Relaxed structures from a DFT study of As on O's site at the threading mixed (a+c) dislocation in ZnO (P63mc)

They can include metastable forms and reference structures, such as a clean host or a free molecule. Learned potentials proposed many of the starting structures, and made any amorphous part.

The defect in the dipole's cell (AsO335Zn336, charge +2, net moment 1 μB), relaxed in r2SCAN:
672
Lattice="19.4025 -19.5811 2.2742 19.1206 19.5811 -3.3933 0 0 10.4225" pbc="T T T"
O 13.863 12.162 -2.143
O 21.901 9.304 -1.958
O 23.559 12.128 -1.984
O 17.104 12.099 -1.938
O 20.354 12.101 -1.898
Zn 28.355 7.509 -1.779
O 18.932 14.901 -1.76
O 22.153 14.924 -1.794
O 15.654 14.989 -1.814
Zn 13.833 10.209 -1.606
Zn 26.73 10.263 -1.622
O 20.894 17.714 -1.565
Zn 15.418 7.317 -1.494
O 17.702 17.72 -1.521
Zn 26.888 4.76 -1.378
Zn 25.158 7.495 -1.436
Zn 17.036 10.189 -1.38
Zn 23.523 10.263 -1.387
Zn 15.488 13.053 -1.357
Zn 25.189 13.065 -1.405
Zn 18.698 7.406 -1.301
Zn 21.951 7.461 -1.283
Zn 20.29 10.221 -1.309
Zn 21.975 13.038 -1.262
Zn 23.722 4.704 -1.161
Zn 18.738 13.001 -1.242
Zn 20.509 4.666 -1.115
Zn 17.347 15.825 -1.082
Zn 20.56 15.825 -1.08
Zn 28.902 2.11 -1.045
Zn 35.746 0.898 -0.918
Zn 32.526 1.266 -0.909
Zn 22.533 1.916 -0.856
Zn 25.707 1.977 -0.929
Zn 30.653 -0.564 -0.78
Zn 19.326 18.627 -0.825
O 32.963 4.832 -0.669
Zn 24.453 -0.859 -0.558
Zn 27.535 -0.703 -0.557
O 8.452 1.939 -0.516
O 11.652 1.883 -0.541
Zn 34.609 3.76 -0.411
O 7.218 4.698 -0.284
Zn 26.464 -3.639 -0.197
Zn 13.007 0.551 -0.23
O 10.552 4.612 -0.123
O 9.028 7.459 -0.075
Zn 6.85 0.93 0.017
Zn 10.029 0.872 -0.006
O 29.847 4.814 0.021
Zn 28.358 -6.419 0.131
Zn 17.02 -3.746 0.124
Zn 3.652 0.917 0.051
O 10.698 10.287 0.087
O 12.306 7.363 0.19
O 28.249 7.556 0.186
Zn 5.583 3.727 0.253
Zn 8.832 3.702 0.311
O 26.655 10.308 0.345
Zn 31.593 4.209 0.424
O 13.957 4.388 0.352
Zn 7.354 6.523 0.441
O 13.89 10.238 0.386
Zn 12.126 3.552 0.515
O 15.477 7.328 0.504
O 25.119 7.489 0.532
O 12.34 -4.725 0.619
As 31.235 -3.956 0.648
O 26.858 4.708 0.59
Zn 10.59 6.441 0.618
Zn 29.924 6.691 0.615
O 17.064 10.209 0.608
O 23.483 10.287 0.586
O 15.541 13.087 0.633
O 25.121 13.123 0.568
Zn 15.577 -6.574 0.666
Zn 31.6 -6.586 0.679
O 18.722 7.395 0.684
O 21.949 7.446 0.692
O 20.284 10.24 0.67
O 18.737 13.051 0.741
O 21.939 13.084 0.715
O 10.741 -7.485 0.786
O 33.949 -1.694 0.805
O 17.252 4.535 0.771
O 23.742 4.649 0.813
Zn 12.233 9.234 0.838
Zn 28.328 9.411 0.805
O 29.037 1.96 0.94
O 20.533 4.618 0.868
O 17.33 15.883 0.905
O 20.523 15.887 0.901
Zn 14.041 -3.923 1.022
O 30.813 -1.358 0.979
Zn 13.827 6.294 0.952
O 35.755 1.021 1.065
O 32.503 1.253 1.084
O 19.378 1.825 1.144
O 22.589 1.847 1.125
O 25.808 1.859 1.053
Zn 28.491 3.853 1.147
Zn 26.772 6.607 1.074
Zn 15.434 9.204 1.12
Zn 25.127 9.358 1.123
Zn 13.909 12.069 1.079
O 7.59 -7.462 1.177
Zn 12.421 -6.585 1.204
O 9.296 -4.685 1.198
O 16.167 1.711 1.168
O 19.259 18.688 1.151
Zn 33.628 -3.55 1.271
Zn 17.09 6.445 1.265
Zn 23.581 6.544 1.313
Zn 18.68 9.274 1.278
Zn 21.92 9.322 1.28
Zn 17.125 12.058 1.281
Zn 20.365 12.09 1.335
Zn 23.578 12.131 1.256
Zn 10.817 -9.331 1.389
O 24.551 -0.948 1.419
O 27.745 -0.904 1.403
Zn 15.582 3.61 1.351
Zn 20.354 6.515 1.374
Zn 15.74 14.872 1.438
Zn 22.154 14.903 1.443
O 6.206 -4.633 1.471
O 11.33 -1.947 1.501
O 14.923 -1.378 1.533
O 18.122 -1.023 1.533
O 21.343 -0.96 1.465
Zn 35.596 -0.883 1.518
Zn 18.902 3.716 1.544
Zn 25.361 3.755 1.458
O 34.506 3.845 1.545
Zn 18.946 14.871 1.474
Zn 32.483 -0.673 1.635
Zn 22.158 3.737 1.562
Zn 9.251 -6.568 1.692
Zn 10.945 -3.836 1.749
O 8.17 -1.82 1.652
O 12.967 0.585 1.723
Zn 17.688 17.665 1.716
Zn 20.881 17.679 1.671
O 20.142 -3.756 1.834
O 23.37 -3.741 1.752
O 26.685 -3.739 1.795
O 4.973 -1.832 1.764
Zn 24.211 0.965 1.827
Zn 27.474 1.055 1.763
Zn 34.198 1.935 1.848
Zn 17.821 0.9 1.907
Zn 20.994 0.947 1.872
Zn 30.783 1.861 1.851
O 23.352 -14.885 1.967
O 21.916 -6.542 2.008
O 25.164 -6.526 1.976
O 3.672 0.962 2.031
O 6.878 0.986 1.995
O 10.048 0.955 1.965
O 20.134 -14.891 2.052
O 21.901 -12.113 2.112
O 25.147 -12.101 2.083
O 23.576 -9.32 2.089
O 26.84 -9.309 2.143
O 28.449 -6.489 2.13
O 16.969 -3.882 2.084
Zn 7.83 -3.709 2.084
Zn 26.152 -1.825 2.135
Zn 29.363 -1.76 2.117
Zn 14.85 0.625 2.089
O 20.347 -9.339 2.196
O 18.703 -6.586 2.204
O 30.264 -3.905 2.201
Zn 4.647 -3.718 2.245
Zn 19.76 -1.858 2.245
Zn 22.954 -1.843 2.176
O 5.604 3.779 2.236
O 16.982 -14.833 2.268
O 18.696 -12.091 2.288
Zn 16.582 -1.974 2.349
Zn 13.05 -1.463 2.324
Zn 9.831 -0.973 2.337
O 8.875 3.78 2.299
O 31.383 3.765 2.252
Zn 19.848 -18.692 2.39
Zn 6.598 -0.919 2.435
O 7.377 6.571 2.421
O 17.129 -9.316 2.471
Zn 21.767 -4.642 2.494
Zn 24.99 -4.624 2.452
Zn 3.389 -0.934 2.507
O 12.21 3.671 2.517
Zn 21.767 -15.878 2.564
O 15.514 -12.046 2.62
O 15.493 -6.54 2.63
Zn 28.286 -4.599 2.603
Zn 33.102 4.682 2.621
O 10.634 6.495 2.603
O 29.854 6.569 2.579
Zn 18.589 -15.899 2.695
Zn 23.532 -13.061 2.682
Zn 25.193 -10.245 2.729
Zn 23.54 -7.438 2.655
Zn 26.768 -7.423 2.689
O 31.744 -6.453 2.666
Zn 18.632 -4.688 2.682
Zn 11.733 1.732 2.681
Zn 5.286 1.882 2.717
Zn 8.494 1.869 2.717
Zn 20.327 -13.073 2.781
Zn 21.983 -10.264 2.764
Zn 20.355 -7.467 2.774
Zn 2.084 1.858 2.764
O 12.278 9.264 2.833
O 28.259 9.34 2.77
Zn 28.424 -10.263 2.852
O 13.924 -9.297 2.894
O 13.845 -3.659 2.876
Zn 7.233 4.663 2.943
Zn 17.164 -13.034 3.035
Zn 18.786 -10.25 2.956
Zn 30.005 -7.424 2.975
O 13.881 6.311 2.955
O 26.708 6.522 3.042
O 12.318 -12.036 3.11
Zn 17.171 -7.452 3.072
O 28.386 3.702 3.118
Zn 10.532 4.562 3.091
Zn 8.993 7.439 3.146
O 15.456 9.221 3.115
O 25.085 9.316 3.091
O 13.898 12.145 3.071
O 12.333 -6.499 3.171
Zn 15.502 -4.651 3.175
O 33.542 -3.613 3.236
O 23.561 12.126 3.227
Zn 15.609 -10.21 3.307
Zn 30.024 4.772 3.289
O 17.119 6.419 3.253
O 23.543 6.487 3.285
O 18.686 9.267 3.26
O 21.904 9.298 3.254
Zn 10.634 10.251 3.317
O 17.12 12.087 3.272
O 20.359 12.098 3.314
O 10.731 -9.271 3.356
Zn 31.876 -4.638 3.433
O 15.646 3.538 3.356
O 25.298 3.668 3.427
O 20.348 6.474 3.352
Zn 12.239 7.337 3.4
Zn 28.35 7.517 3.438
O 15.682 14.945 3.425
O 22.153 14.923 3.419
Zn 14.027 -12.914 3.48
Zn 14.007 -7.45 3.538
O 35.509 -0.845 3.491
O 18.91 3.653 3.531
O 22.129 3.664 3.54
Zn 13.839 4.379 3.534
O 18.93 14.902 3.459
O 32.436 -0.633 3.584
Zn 13.83 10.211 3.628
Zn 26.728 10.265 3.59
O 9.162 -6.496 3.659
O 10.804 -3.699 3.711
O 27.367 0.943 3.732
O 30.62 1.329 3.724
Zn 15.418 7.314 3.722
O 17.676 17.71 3.699
O 20.885 17.713 3.652
Zn 12.411 -10.185 3.76
O 20.949 0.867 3.849
O 24.143 0.873 3.805
O 34.207 2.07 3.825
Zn 26.894 4.748 3.831
Zn 25.16 7.49 3.775
Zn 17.042 10.179 3.834
Zn 23.524 10.261 3.825
Zn 25.189 13.066 3.808
Zn 12.512 -4.665 3.87
O 17.78 0.828 3.882
Zn 18.702 7.401 3.912
Zn 21.956 7.454 3.928
Zn 20.294 10.218 3.905
Zn 15.503 13.016 3.884
Zn 10.842 -7.434 4.034
Zn 33.886 -1.8 4.035
O 14.77 0.573 4.049
Zn 17.213 4.585 3.983
Zn 23.734 4.689 4.047
Zn 18.745 12.999 3.972
Zn 21.979 13.037 3.952
O 7.736 -3.627 4.055
O 26.091 -1.917 4.102
O 29.281 -1.914 4.071
Zn 20.516 4.659 4.096
Zn 20.56 15.823 4.138
O 4.583 -3.651 4.22
O 19.707 -1.937 4.221
O 22.903 -1.922 4.151
Zn 28.897 2.107 4.189
Zn 17.342 15.815 4.162
O 16.583 -2.105 4.324
O 12.96 -1.325 4.286
O 9.736 -0.878 4.322
Zn 35.766 0.934 4.304
Zn 32.547 1.246 4.321
Zn 25.733 1.935 4.273
O 19.858 -18.636 4.371
Zn 7.635 -7.443 4.425
Zn 9.333 -4.713 4.448
O 24.944 -4.679 4.431
O 6.519 -0.842 4.414
Zn 30.642 -0.559 4.396
Zn 16.148 1.843 4.379
Zn 19.351 1.897 4.37
Zn 22.547 1.904 4.352
Zn 19.308 18.623 4.383
O 21.768 -15.831 4.542
O 21.7 -4.696 4.468
O 3.321 -0.869 4.484
O 23.513 -7.453 4.633
O 18.53 -4.758 4.648
O 28.293 -4.607 4.601
Zn 27.637 -0.812 4.562
O 32.922 4.785 4.559
O 18.563 -15.831 4.669
O 23.529 -13.024 4.658
O 21.952 -10.25 4.737
O 25.197 -10.224 4.707
O 20.287 -7.489 4.743
O 26.782 -7.425 4.677
Zn 6.209 -4.652 4.714
Zn 11.248 -2.075 4.744
Zn 21.306 -0.89 4.693
Zn 24.492 -0.88 4.658
O 2.028 1.912 4.74
O 5.239 1.938 4.695
O 8.455 1.939 4.695
O 11.654 1.884 4.67
O 20.296 -13.038 4.754
O 28.457 -10.232 4.838
Zn 14.889 -1.306 4.764
Zn 18.097 -0.916 4.757
Zn 34.596 3.747 4.808
O 18.721 -10.252 4.924
Zn 8.135 -1.874 4.885
O 7.219 4.696 4.927
O 17.088 -13.013 5.001
O 17.069 -7.503 5.038
O 30.069 -7.412 4.961
Zn 23.312 -3.687 4.967
Zn 26.534 -3.653 4.958
Zn 4.95 -1.868 4.998
Zn 13.008 0.55 4.981
Zn 18.295 -17.721 5.139
O 15.34 -4.765 5.129
Zn 20.126 -3.681 5.064
O 10.553 4.614 5.089
O 9.027 7.456 5.135
Zn 23.392 -14.916 5.201
Zn 21.904 -6.496 5.243
Zn 25.119 -6.49 5.213
Zn 29.826 -3.544 5.233
Zn 6.854 0.93 5.229
Zn 10.032 0.872 5.206
O 29.873 4.796 5.245
Zn 20.2 -14.924 5.292
Zn 25.145 -12.109 5.313
O 15.508 -10.259 5.271
Zn 23.569 -9.303 5.321
Zn 28.364 -6.486 5.336
Zn 17.025 -3.748 5.335
Zn 3.658 0.919 5.263
O 10.686 10.288 5.309
O 13.892 -13.031 5.439
Zn 21.931 -12.119 5.35
Zn 20.372 -9.321 5.437
Zn 26.799 -9.299 5.363
Zn 18.731 -6.536 5.45
O 31.673 -4.448 5.407
O 12.305 7.371 5.401
O 28.262 7.549 5.401
Zn 17.066 -14.898 5.511
Zn 18.753 -12.111 5.532
O 13.894 -7.507 5.502
Zn 5.584 3.727 5.465
Zn 8.834 3.702 5.522
O 13.957 4.395 5.563
O 13.861 10.291 5.618
O 26.657 10.307 5.557
O 12.319 -10.25 5.723
Zn 17.185 -9.332 5.719
Zn 12.127 3.554 5.726
Zn 31.583 4.067 5.667
Zn 7.353 6.521 5.652
O 15.469 7.349 5.718
O 25.118 7.495 5.742
Zn 31.622 -6.517 5.757
O 12.343 -4.723 5.831
O 26.859 4.719 5.796
Zn 10.591 6.443 5.828
Zn 29.937 6.673 5.833
O 17.052 10.229 5.82
O 23.48 10.291 5.797
O 25.117 13.124 5.78
Zn 15.586 -12.108 5.876
Zn 15.577 -6.571 5.877
O 18.716 7.405 5.896
O 21.943 7.454 5.903
O 20.276 10.248 5.882
O 15.485 13.103 5.867
O 21.928 13.087 5.927
O 10.742 -7.483 5.997
O 33.87 -1.731 6.022
O 17.247 4.544 5.982
O 23.732 4.662 6.019
Zn 12.227 9.241 6.049
Zn 28.331 9.407 6.017
O 18.713 13.055 5.952
Zn 14.008 -9.339 6.141
O 20.526 4.626 6.079
O 17.235 15.871 6.14
O 20.487 15.883 6.117
Zn 14.044 -3.917 6.234
Zn 33.52 -3.63 6.247
O 25.761 1.889 6.249
O 28.984 1.984 6.153
Zn 13.826 6.302 6.164
O 30.646 -0.591 6.324
O 35.76 0.998 6.288
O 32.581 1.33 6.281
O 22.568 1.857 6.333
Zn 26.772 6.615 6.282
Zn 15.413 9.236 6.323
Zn 25.124 9.363 6.334
Zn 13.798 12.162 6.27
Zn 12.424 -12.081 6.353
O 7.59 -7.461 6.389
Zn 12.422 -6.582 6.415
O 9.296 -4.685 6.41
O 16.162 1.714 6.378
O 19.367 1.831 6.354
Zn 28.49 3.868 6.372
O 19.234 18.682 6.359
O 27.582 -0.843 6.513
Zn 17.082 6.457 6.474
Zn 23.577 6.555 6.523
Zn 18.667 9.288 6.488
Zn 21.913 9.33 6.49
Zn 17.084 12.085 6.495
Zn 20.346 12.1 6.546
Zn 23.57 12.136 6.467
Zn 10.818 -9.328 6.602
O 24.501 -0.935 6.633
Zn 15.58 3.614 6.561
Zn 20.348 6.523 6.584
Zn 15.546 14.933 6.602
O 6.206 -4.633 6.684
O 11.327 -1.947 6.713
O 14.917 -1.38 6.742
O 18.109 -1.021 6.743
O 21.317 -0.954 6.673
Zn 35.55 -0.911 6.728
Zn 25.353 3.776 6.663
Zn 18.888 14.879 6.68
Zn 22.13 14.908 6.653
Zn 32.496 -0.631 6.846
Zn 18.896 3.722 6.753
Zn 22.153 3.745 6.771
O 34.524 3.866 6.762
Zn 9.251 -6.567 6.903
O 23.313 -3.742 6.949
O 26.513 -3.71 6.94
O 8.168 -1.82 6.864
O 12.964 0.585 6.934
Zn 17.653 17.663 6.92
Zn 20.862 17.679 6.878
Zn 10.946 -3.835 6.96
O 20.118 -3.756 7.042
O 4.969 -1.832 6.977
Zn 24.187 0.976 7.036
Zn 27.412 1.079 6.958
Zn 30.724 1.579 7.007
O 18.238 -17.662 7.114
Zn 17.815 0.902 7.118
Zn 20.981 0.951 7.082
Zn 34.235 1.961 7.087
O 23.353 -14.887 7.177
O 21.904 -6.547 7.219
O 25.15 -6.531 7.198
Zn 29.259 -1.539 7.175
O 3.672 0.961 7.243
O 6.877 0.985 7.207
O 10.048 0.955 7.176
O 20.134 -14.888 7.263
O 21.898 -12.115 7.322
O 25.143 -12.109 7.293
O 23.569 -9.327 7.297
O 26.825 -9.327 7.348
O 28.405 -6.546 7.326
O 16.958 -3.883 7.295
Zn 7.83 -3.71 7.296
O 29.763 -3.61 7.316
Zn 14.848 0.625 7.3
O 20.34 -9.345 7.407
O 18.695 -6.592 7.416
Zn 22.919 -1.846 7.381
Zn 26.1 -1.806 7.371
O 5.604 3.779 7.447
O 16.965 -14.84 7.476
O 18.687 -12.097 7.498
Zn 4.647 -3.718 7.458
Zn 19.743 -1.859 7.456
Zn 13.046 -1.461 7.536
Zn 9.829 -0.973 7.549
O 31.383 3.684 7.501
O 8.875 3.779 7.51
Zn 19.86 -18.685 7.603
Zn 16.574 -1.975 7.561
Zn 6.596 -0.919 7.647
O 7.376 6.57 7.632
O 17.119 -9.326 7.684
Zn 28.024 -4.676 7.658
Zn 21.732 -4.65 7.709
Zn 24.902 -4.631 7.675
Zn 3.383 -0.934 7.719
O 12.21 3.671 7.728
Zn 21.767 -15.876 7.776
O 15.493 -12.067 7.837
O 15.489 -6.544 7.841
O 31.642 -6.386 7.758
Zn 31.507 -4.439 7.776
Zn 33.069 4.669 7.81
O 10.634 6.494 7.814
O 29.858 6.552 7.796
Zn 18.587 -15.886 7.909
Zn 23.527 -13.064 7.893
Zn 25.181 -10.257 7.942
Zn 26.735 -7.457 7.927
Zn 23.524 -7.449 7.866
Zn 18.617 -4.694 7.895
Zn 11.732 1.732 7.892
Zn 5.286 1.881 7.929
Zn 8.493 1.869 7.929
Zn 20.323 -13.071 7.993
Zn 21.976 -10.267 7.976
Zn 20.345 -7.474 7.986
Zn 2.084 1.856 7.976
O 12.271 9.265 8.045
O 28.26 9.335 7.981
Zn 28.416 -10.267 8.06
O 13.92 -9.301 8.106
O 13.842 -3.66 8.089
Zn 17.153 -13.04 8.245
Zn 18.779 -10.255 8.167
Zn 29.988 -7.415 8.182
Zn 7.233 4.662 8.155
O 13.88 6.312 8.166
O 12.315 -12.039 8.317
Zn 17.163 -7.461 8.284
O 33.267 -3.659 8.272
O 28.37 3.713 8.339
Zn 10.532 4.561 8.302
O 26.703 6.53 8.25
O 15.458 9.224 8.317
O 25.084 9.321 8.302
O 12.331 -6.5 8.383
Zn 15.495 -4.656 8.388
Zn 8.992 7.436 8.358
Zn 15.598 -10.227 8.518
Zn 30.038 4.735 8.475
O 17.117 6.421 8.462
O 23.539 6.498 8.495
O 18.681 9.273 8.471
Zn 10.623 10.249 8.518
O 10.732 -9.272 8.568
O 15.645 3.54 8.567
O 25.284 3.695 8.635
O 20.344 6.48 8.563
Zn 12.238 7.337 8.613
Zn 14.002 -12.956 8.69
O 35.452 -0.885 8.696
O 18.907 3.656 8.742
Zn 13.839 4.38 8.745
Zn 14.003 -7.455 8.751
O 32.438 -0.629 8.792
O 22.122 3.674 8.751
O 9.16 -6.496 8.871
O 10.8 -3.699 8.923
O 27.326 1.004 8.943
Zn 12.41 -10.193 8.973
O 24.13 0.894 9.019
O 30.616 1.311 8.969
Zn 12.508 -4.666 9.081
O 29.099 -1.571 9.101
O 17.777 0.831 9.094
O 20.942 0.872 9.061
O 34.201 2.073 9.067
Zn 10.839 -7.435 9.245
Zn 33.813 -1.871 9.24
Zn 17.21 4.588 9.193
O 7.73 -3.628 9.267
O 14.768 0.573 9.259
O 4.569 -3.652 9.433
O 19.7 -1.935 9.434
O 22.882 -1.919 9.361
O 26.064 -1.893 9.353
Zn 29.539 -3.375 9.503
O 16.58 -2.103 9.536
O 12.958 -1.325 9.498
O 9.732 -0.878 9.534
O 19.86 -18.641 9.584
Zn 7.632 -7.443 9.636
O 6.512 -0.843 9.626
Zn 16.145 1.845 9.591
Zn 19.345 1.902 9.582
Zn 9.328 -4.712 9.659
O 21.684 -4.697 9.683
O 24.899 -4.673 9.657
O 28.085 -4.632 9.675
O 3.309 -0.871 9.695
O 21.77 -15.833 9.754
O 23.51 -7.457 9.842
O 18.565 -15.836 9.883
O 23.53 -13.024 9.87
O 21.952 -10.251 9.949
O 25.197 -10.223 9.921
O 26.788 -7.424 9.91
O 18.525 -4.758 9.861
Zn 6.199 -4.65 9.925
Zn 21.291 -0.882 9.907
O 5.233 1.937 9.907
O 20.297 -13.039 9.966
O 28.451 -10.236 10.047
O 20.286 -7.489 9.955
Zn 11.245 -2.075 9.956
Zn 14.885 -1.305 9.977
Zn 18.091 -0.912 9.97
O 2.019 1.908 9.953
O 18.723 -10.249 10.135
Zn 8.13 -1.874 10.096
O 17.095 -13.004 10.21
O 17.069 -7.503 10.25
O 30.064 -7.396 10.187
Zn 23.28 -3.675 10.193
Zn 4.941 -1.867 10.208
O 15.339 -4.768 10.342
Zn 20.114 -3.677 10.28
Zn 18.299 -17.728 10.353
Zn 23.393 -14.917 10.413
Zn 25.116 -6.491 10.417
Zn 20.203 -14.925 10.504
Zn 25.146 -12.109 10.526
O 15.508 -10.259 10.482
Zn 23.568 -9.304 10.535
Zn 21.903 -6.497 10.455
O 13.89 -13.033 10.649
Zn 21.932 -12.12 10.563
Zn 26.8 -9.298 10.582
Zn 17.079 -14.885 10.727
Zn 18.758 -12.107 10.744
Zn 20.373 -9.32 10.65
O 13.893 -7.509 10.714
Zn 18.73 -6.536 10.661
O 12.318 -10.255 10.937
Zn 17.184 -9.333 10.929
Zn 15.582 -12.112 11.079
Zn 14.007 -9.342 11.352
Zn 12.422 -12.089 11.566
O 18.218 -17.676 12.328
